{"compound": "BiSnRh₂Sr", "space_group": "P4/nmm, #129", "method": "r2SCAN", "per-atom electron population of the occupied Bi(6s) states": 1.7, "occupied Bi 6s band center relative to the Fermi level [eV]": -11.63, "per-atom electron population of the occupied Bi(6p) states": 3.5, "occupied Bi 6p band center relative to the Fermi level [eV]": -3.55}
{"compound": "C18H17IO3", "space_group": "P21", "method": "r2SCAN+rVV10", "per-atom electron population of the occupied I(5p) states": 5.0, "mean energy of the filled iodine 5p states measured from the valence band edge [eV]": -2.53}
{"compound": "FeMoO4Cl", "space_group": "P4/nmm", "method": "r2SCAN+U", "per-atom electron population of the occupied Cl(3p) states": 5.6, "mean energy of the filled chlorine 3p states measured from the valence band edge [eV]": -0.93}
{"compound": "CuPd₂Mg₈", "space_group": "C2/m, #12", "method": "r2SCAN", "per-atom electron population of the occupied Pd(4d) states": 9.7, "occupied Pd 4d band center relative to the Fermi level [eV]": -3.30, "per-atom electron population of the occupied Cu(3d) states": 9.9, "occupied Cu 3d band center relative to the Fermi level [eV]": -3.15}
{"compound": "DyAsSe", "space_group": "Pnma, #62", "method": "r2SCAN", "per-atom electron population of the occupied Dy(5d) states": 2.0, "per-atom electron population of the occupied As(4s) states": 1.7, "occupied As 4s band center relative to the Fermi level [eV]": -10.83, "per-atom electron population of the occupied As(4p) states": 3.4, "per-atom electron population of the occupied Se(4p) states": 4.6, "occupied Se 4p band center relative to the Fermi level [eV]": -2.76}
{"compound": "CoMn₂Sb", "space_group": "Imm2, #44", "method": "r2SCAN", "per-atom electron population of the occupied Mn(3d) states": 5.7, "occupied Mn 3d band center relative to the Fermi level [eV]": -3.19, "per-atom electron population of the occupied Co(3d) states": 7.9, "occupied Co 3d band center relative to the Fermi level [eV]": -2.58, "per-atom electron population of the occupied Sb(5s) states": 1.6, "occupied Sb 5s band center relative to the Fermi level [eV]": -11.03}
{"compound": "Ca2Zn3In", "space_group": "Cm", "method": "r2SCAN", "per-atom electron population of the occupied Zn(3d) states": 10, "occupied Zn 3d band center relative to the Fermi level [eV]": -7.29, "per-atom electron population of the occupied In(5s) states": 1.6, "occupied In 5s band center relative to the Fermi level [eV]": -5.61, "per-atom electron population of the occupied In(5p) states": 3.6, "occupied In 5p band center relative to the Fermi level [eV]": -1.97}
{"compound": "V₈Ti", "space_group": "I4/mmm, #139", "method": "r2SCAN", "per-atom electron population of the occupied Ti(3d) states": 3.0, "occupied Ti 3d band center relative to the Fermi level [eV]": -1.52, "per-atom electron population of the occupied V(3d) states": 4.0, "occupied V 3d band center relative to the Fermi level [eV]": -1.52}
{"compound": "PtRh₅Mg₂B₂", "space_group": "P4/mbm, #127", "method": "r2SCAN", "per-atom electron population of the occupied Rh(4d) states": 8.4, "occupied Rh 4d band center relative to the Fermi level [eV]": -2.85, "per-atom electron population of the occupied Pt(5d) states": 8.9, "occupied Pt 5d band center relative to the Fermi level [eV]": -3.33, "per-atom electron population of the occupied B(2p) states": 2.4, "occupied B 2p band center relative to the Fermi level [eV]": -4.69}
{"compound": "Al₈LaBa₃", "space_group": "R3m, #160", "method": "r2SCAN", "per-atom electron population of the occupied Al(3p) states": 2.4, "occupied Al 3p band center relative to the Fermi level [eV]": -2.44}
{"compound": "ordered Sc₃Ga₀.₅Al₀.₅", "space_group": "P4/mmm, #123", "method": "r2SCAN", "per-atom electron population of the occupied Al(3p) states": 2.8, "occupied Al 3p band center relative to the Fermi level [eV]": -1.85}
{"compound": "YCo2P2", "space_group": "P-3m1", "method": "r2SCAN", "per-atom electron population of the occupied Y(4d) states": 2.3, "per-atom electron population of the occupied Co(3d) states": 8.0, "occupied Co 3d band center relative to the Fermi level [eV]": -2.08, "per-atom electron population of the occupied P(3p) states": 3.7, "occupied P 3p band center relative to the Fermi level [eV]": -4.50}